First-principles data

- Σ99 (771)[1-10] symmetric tilt grain boundary in fcc Cu, 66-site bicrystal supercell, smallest width 2.5 Å, 12 Å between boundaries, stretched along the boundary normal at 0 K with lateral dimensions fixed, 450 eV energy cutoff: DFT-PBEsol (remark: not checked against measurements; a lower structure of the boundary exists; a rearranged structure's, as it gave way in part first, so it may depend much on the loading steps; usually a few % past an instability) maximum normal stress in a first-principles tensile test 22.9 GPa
- Al3Sc in Pm-3m, L12 structure, under a constant hydrostatic pressure of 4 GPa, in tension along [111], other stresses relaxed, stress and strain counted from the hydrostatic state: DFT-r2SCAN (remark: not checked against measurements; in r2SCAN an instability sets in before the peak) ideal tensile strength (ITS, first local maximum in true stress) 20.4 GPa, nominal tensile strain at the stress maximum 20 %
- GaSb in F-43m, in tension along [210], other stresses relaxed: RPBE (remark: the same calculation in r2SCAN missed its lab check) ideal tensile strength (ITS, first local maximum in true stress) 8.09 GPa
- ZnO in P63mc, wurtzite structure, under a constant hydrostatic pressure of 4 GPa, in tension along [2-1-10], other stresses relaxed, stress and strain counted from the hydrostatic state: HSE06 on r²SCAN geometries (remark: not checked against measurements) theoretical tensile strength (estimated at the strain of the r2SCAN stress peak) 15.6 GPa